Computed values

compound & symmetry & case & method & remark & result \\
\hline
(100) GaMgSc surface & Pnma, orthorhombic & 13.0 Å thick film & r²SCAN & - & mean nearest-neighbour distance 2.747 Å; slab thickness between the outermost nuclei 12.70 Å; shortest nearest-neighbor distance 2.683 Å \\
Ge$_3$PdPt$_7$Si$_5$ & Pm, monoclinic & $\mathrm{V_{Si}}$ (q = 0) defect (site 4 of 5), supercell size: 32 atoms & PBEsol & - & DOS near E$_F$ (about ±0.4 eV) 0.236 states/eV per atom \\
PtSe$_6$Ta$_2$ & C2/m, monoclinic & atomically thin sheet, 2-layer-thick film & optB88-vdW & - & DOS near E$_F$ (about ±0.2 eV) 0.163 states/eV per atom \\
AuFe$_2$Pd$_5$ & Pbam, orthorhombic & $\mathrm{V_{Au}}$ (q = 0) defect, pure-element reservoirs, 32-atom supercell & r²SCAN & - & energy of formation 1.45 eV \\
C$_4$MoZr$_4$ & I4/m, tetragonal & - & MACE-MPA-0 (machine-learned potential) & - & E$_f$ -0.71 eV atom⁻¹ \\
Y2Pt4NiAl3 & P-4m2 & neutral Al vacancy (8-fold site), 30-atom cell & PBEsol & - & DOS near E$_F$ (about ±0.4 eV) 0.555 states/eV per atom \\
BaCoFeP$_2$ & I$\bar{4}$m2, tetragonal & $\mathrm{Co_{Fe}}$ (q = 0) defect, pure-element reservoirs, 25-atom supercell & PBEsol & - & energy of formation 0.12 eV \\
BrCl$_3$Sb & P1, triclinic & $\mathrm{I_{Br}}$ defect (site 1 of 2), sublattice concentration 1/6 & mBEEF & - & calculated max. energy gap near E$_F$ 1.953 eV; calculated highest occupied to lowest unoccupied eigenvalue gap 1.321 eV \\
Au$_3$Cu & Pmmn, orthorhombic & $\mathrm{Hg_{Au}}$ defect (site 2 of 2), sublattice concentration 1/24 & PBEsol & - & DOS near E$_F$ (about ±0.4 eV) 0.298 states/eV per atom \\
(100) Au$_4$BaLa surface & I$\bar{4}$m2, tetragonal & 8.4 Å thick film & r²SCAN & - & DOS near E$_F$ (about ±0.2 eV) 0.489 states/eV per atom \\
Ge3Si7C2 & Cm & neutral Ge vacancy (next to 4 Si), 36-atom cell, from the pure elements & HSE06 & doubtful: it includes the strain energy of another functional's geometry & energy of formation 2.43 eV \\
KH$_{3}$O$_{2}$ & P2$_{1}$/c & Rb substitutional on K, 1 of 8 replaced & optB88-vdW & doubtful: it includes the strain energy of another functional's geometry & substitution energy E$_{sub}$ 0.11 eV \\
Ca$_8$In$_2$Pt & C2/m, monoclinic & - & r²SCAN & - & DOS near E$_F$ (about ±0.4 eV) 0.688 states/eV per atom \\
In7NP6 & Cm & S substituting for P (site 3 of 3), 1 in 12 & r²SCAN & - & substitution energy E$_{sub}$ -0.49 eV \\
MnCo2Ge & Fm-3m & As substituting for Mn, 1 in 8 & PBEsol+DMFT & - & maximum long-time d-shell magnetic moment in the paramagnetic phase 3.412 Bohr magnetons; highest instantaneous on-site magnetic moment of the d electrons 3.588 Bohr magnetons \\
AlHfLiPt & F$\bar{4}$3m, cubic & $\mathrm{Zn_{Al}}$ defect, sublattice concentration 1/8 & r²SCAN & - & largest single-site spin moment (m$_{max}$) 0.095 Bohr magnetons \\
AgAt (silver astatide) & F$\bar{4}$3m, cubic & (110) slab, 14.1 Å thick film & WC & doubtful: the cells may differ in a second way, such as a distortion that only some of them made, so their differences needn't come from the stated change & electron affinity χ 4.60 eV \\
Al$_8$NiSc$_2$ & P4/mmm, tetragonal & $\mathrm{Zr_{Sc}}$ defect, sublattice concentration 1/8 & HSE06 & - & substitution energy E$_{sub}$ -0.16 eV \\
(100) CuNi$_2$Zr surface & I4/mmm, tetragonal & 3.8 Å thick film & BEEF-vdW & - & calculated E$_{gap}$ 0.00 eV \\
orthorhombic magnesium silicon nitride & Pna2$_1$, orthorhombic & $\mathrm{Co_{Si}}$ defect, sublattice concentration 1/8 & HSE06 & - & a-axis length 5.312 Å; unit cell dimension b 6.456 Å; c-axis lattice parameter 5.005 Å; mean dopant–neighbour distance over the 4 closest atoms 1.864 Å; per-atom volume change ΔV/V$_0$ 1.491 % \\
(10$\bar{1}$0) InLa$_6$Sn$_2$ surface & P$\bar{6}$2m, hexagonal & 22.6 Å thick film & r²SCAN & - & electron work function 2.72 eV \\
(100) CuGa$_3$Ir$_4$ surface & I4/mmm, tetragonal & 6.4 Å thick film & HISS & - & electron work function 5.00 eV \\
AgIn$_2$MnS$_2$Se$_2$ & Fmm2, orthorhombic & - & r²SCAN & - & calculated E$_{gap}$ 0.00 eV \\
Sr2Sn3O8 & C2/m & P substituting for O (site 2 of 3), 1 in 16 & LDA & - & M$_{tot}$ per cell 0.998 Bohr magnetons; largest single-site spin moment (m$_{max}$) 0.342 Bohr magnetons \\